r²SCAN gives CePtH in Cmcm a volume per atom of 16.7 Å³/atom.